{"compound": "Ru(CH₂CHCH₂)(ads) → Ru(CH₂CHCH)(ads) + H(ads) on the Ru(0001) surface", "method": "rev-vdW-DF2", "C-H bond length in the transition state (breaking bond) [Å]": 1.54, "imaginary frequency of the transition state (magnitude, rigid slab) [1/cm]": 811, "net atomic Bader charges summed over the adsorbate in the transition state [e]": -0.36, "ZPE correction to E_a,fwd [eV]": -0.21}
{"compound": "the reaction cyclo[C(C)CHCHCHCH]* → cyclo[C(C)CCHCHCH]* + H* on Rh(211)", "method": "rev-vdW-DF2", "C-H bond length in the transition state (breaking bond) [Å]": 1.63, "imaginary frequency of the transition state (magnitude, rigid slab) [1/cm]": 798, "net atomic Bader charges summed over the adsorbate in the transition state [e]": -0.46, "ZPE correction to E_a,fwd [eV]": -0.12}
{"compound": "reaction MoCp(CO)2(NO)* → Mo(cyclo[CCHCHCHCH])(CO)2(NO)* + H* on Mo(110) precovered with 11.4 H per nm²", "system": "lateral cell area: 1.75 nm²", "method": "rev-vdW-DF2", "remark": "the barrier may be too high, as the path starts above the reactants' lowest state", "C-H bond length in the transition state (breaking bond) [Å]": 1.50, "imaginary frequency of the transition state (magnitude, rigid slab) [1/cm]": 1064, "net atomic Bader charges summed over the adsorbate in the transition state [e]": -2.35, "ZPE correction to E_a,fwd [eV]": -0.18}
{"compound": "the reaction cyclo[CH(O)CHCHCHCHCH]* + O* → cyclo[CCHCH(O)CHCHCH]* + OH* on Ir(211)", "method": "rev-vdW-DF2", "C-H bond length in the transition state (breaking bond) [Å]": 1.49, "r(H···O) of the newly forming bond in the transition structure [Å]": 1.17, "imaginary frequency of the transition state (magnitude, rigid slab) [1/cm]": 1262, "net atomic Bader charges summed over the adsorbate in the transition state [e]": -1.19, "ZPE correction to E_a,fwd [eV]": -0.19}